We ran HSE06 on Ga4BPAs4 in Imm2 (+2% biaxial strain in the (100) plane) and found that its maximum first-shell bond length around gallium is 2.451 Å and its strain component in the direction normal to (100) is -0.936 %.